First-principles data

| compound | symmetry | system | theory | remark | result |
|---|---|---|---|---|---|
| Ge1 In2 Te6 | C2/c, No. 15 | H_i center | the study of a defect (r²SCAN+rVV10, against HSE06's band edges) | - | defect formation enthalpy at mid-gap EF under the growth conditions most favourable to the defect 0.84 eV |
| La2MoO6 | I41/acd | - | r²SCAN+U, of the electrons alone, at long wavelengths | - | n_max − n_min 0.018; real part of the refractive index 2.051 |
| ZnSe2O5 | Pbcn | As on Se's site | derived from HSE06, and from the study of a defect (r²SCAN+rVV10, against HSE06's band edges, with one trapped carrier's self-interaction removed) | - | depth of the dopant acceptor level from the nearest band edge 1.59 eV |
| LuHfTaN4 (lutetium hafnium tantalum nitride) | P21, No. 4 | - | r2SCAN meta-GGA | - | magnetic moment per atom 0.00 μ_B/atom |
| KIn3C2 | Pmmm | - | r2SCAN meta-GGA | - | mean atomic volume 23.0 A^3/atom |
| Au1 O4 Sb1 | P2/m, No. 10 | - | r²SCAN+rVV10 | - | bulk modulus B 74 GPa |
| Ni3InN (nickel indium nitride) | Pm-3m, No. 221 | (310) slab, ISPIN = 1 | r²SCAN+rVV10 | - | specific surface energy 1.73 J m⁻² |
| Fe1 Ge16 O48 P1 Si6 | P1, No. 1 | - | r2SCAN meta-GGA | the magnetic order is undecided | maximum local magnetic moment 3.74 μ_B |
| Br7 Sb3 Se1 | P3m1, No. 156 | - | HSE06 hybrid DFT | - | calculated Eg^dir 2.54 eV; calculated E_gap with SO coupling 2.21 eV |
| As2 In3 Sb1 | Cmc21, No. 36 | - | HSE06 hybrid DFT | - | calculated energy band gap 0.42 eV |
| Sc5GaN5 | P4/mmm | - | r2SCAN meta-GGA | - | density 4.61 g/cm³; energy of cohesion 6.11 eV atom⁻¹; DOS at the Fermi level 0.224 per eV per atom |
| As3 Bi1 Ca4 Sr12 Te10 | R3m, No. 160 | - | r²SCAN+rVV10 | - | ΔEf -1.79 eV atom⁻¹ |
| Rb2Ti2O5 | C2/m | - | r2SCAN meta-GGA | - | optical dielectric constant calculated with r2SCAN 3.39 |
| MnAu3Pb2Sn2 intermetallic | P-3m1, No. 164 | - | r2SCAN meta-GGA | - | density 11.42 g/cm³; energy relative to the most stable decomposition products 96 meV per atom; energy of cohesion 3.27 eV atom⁻¹; DOS at the Fermi level 0.34 per eV per atom |
| Li3Zn2FeO6 | C2/m | - | r²SCAN+U | - | ΔEf -1.74 eV atom⁻¹ |
| Pb7SnTe8 (lead tin telluride) | Fm-3m, No. 225 | neutral V_Pb center, under lead-rich conditions | r²SCAN+rVV10 | - | formation energy 1.29 eV |
| PbAl2O4 | Cm | - | r2SCAN meta-GGA | - | optical dielectric constant calculated with r2SCAN 3.71 |
| monoclinic silver antimony sulfide | C2/c, No. 15 | (111) slab | r²SCAN+rVV10 | - | specific surface energy 0.44 J m⁻² |
| Ca2 Li3 N4 P1 | P21/m, No. 11 | - | r2SCAN meta-GGA | - | magnetic moment per atom 0.00 μ_B/atom |
| Cr1 F1 O1 | Pmmn, No. 59 | (001) slab | r²SCAN+U+rVV10 | - | specific surface energy 0.23 J m⁻² |
| CuAu-ordered CuInS2 | P-4m2 | - | r2SCAN meta-GGA | - | shear modulus of elasticity 27 GPa; E 73 GPa |
| Cl4 Li4 Mg5 Se21 Zn16 | I-4m2, No. 119 | ion: Mn2+ | r²SCAN+U, scaled to measurement | - | r²SCAN+U emission energy Eem of Mn²⁺ 2.16 eV |
| LaNb3O6 (lanthanum niobium oxide) | P6322, No. 182 | - | r2SCAN meta-GGA | - | density 6.25 g/cm³; energy relative to the most stable decomposition products -45 meV per atom; energy of cohesion 7.01 eV atom⁻¹ |
| Cs3 O4 Sb1 | Pmmn, No. 59 | - | HSE06 hybrid DFT | - | calculated Eg^dir 4.64 eV |